{"compound": "triclinic CrZr15O7N17", "space_group": "P1, no. 1", "method": "r2SCAN", "shear modulus [GPa]": 91, "Young's modulus [GPa]": 234}
{"compound": "tetragonal Cs8(NO2)(N3)7", "space_group": "P4_2cm, no. 101", "method": "HSE06", "calculated band gap [eV]": 4.29}
{"compound": "cubic ordered RhIn0.5Al0.5", "space_group": "Fm-3m, no. 225", "method": "r2SCAN+rVV10", "net magnetic moment [μB/atom]": 0.00}
{"compound": "monoclinic TiNb5C4", "space_group": "C2/m, no. 12", "system": "interstitial helium", "method": "r2SCAN", "remark": "in a cell of 20 atoms", "binding energy of one added He atom [eV]": -3.05, "volume that one added He atom takes up [Å³]": 4.6}
{"compound": "orthorhombic Ti4SiB7", "space_group": "Pmmm, no. 47", "system": "element: Si", "method": "PBEsol", "surface energy of the lowest termination of the easiest face [J/m²]": 1.73, "work function of the lowest termination of the easiest face [eV]": 4.71, "share of Si in the easiest face as seen from above [%]": 91}
{"compound": "trigonal GeSi8C9", "space_group": "P3m1, no. 156", "method": "r2SCAN+rVV10", "gap's change for 1% of stretch in the plane [meV]": 108}
{"compound": "monoclinic Ru2GaP", "space_group": "P2_1, no. 4", "system": "(11-1) slab", "method": "r2SCAN+rVV10", "surface energy [J/m2]": 2.16}
{"compound": "monoclinic NaSn2O3(OH)3", "space_group": "Cm, no. 8", "method": "HSE06", "calculated least direct gap [eV]": 4.55}
{"compound": "trigonal CuBe2AlO4", "space_group": "P-3m1, no. 164", "method": "r2SCAN", "volume [Å³/atom]": 8.3}
{"compound": "monoclinic MgCo8CdB8", "space_group": "P2_1/m, no. 11", "method": "r2SCAN", "bulk modulus [GPa]": 198}
{"compound": "hexagonal Mo3Ga2N2", "space_group": "P-6m2, no. 187", "method": "r2SCAN", "net magnetic moment [μB/atom]": 0.00}
{"compound": "rhombohedral YGaF6", "space_group": "R-3, no. 148", "method": "r2SCAN", "density [g/cm³]": 3.78, "energy above competing phases [meV/atom]": 39, "cohesive energy [eV/atom]": 5.18}
{"compound": "orthorhombic CoNi4Sb4Te", "space_group": "Cmcm, no. 63", "method": "r2SCAN", "formation energy [eV/atom]": -0.20}
{"compound": "La15AuO24", "space_group": "I4/m", "system": "(111) surface", "method": "r2SCAN", "surface energy [J/m2]": 0.82}
{"compound": "triclinic La4CuAu2As8", "space_group": "P1, no. 1", "method": "r2SCAN", "net magnetic moment [μB/atom]": 0.00}
{"compound": "trigonal K2SbOF5", "space_group": "P3_1, no. 144", "method": "HSE06", "calculated band gap [eV]": 4.96}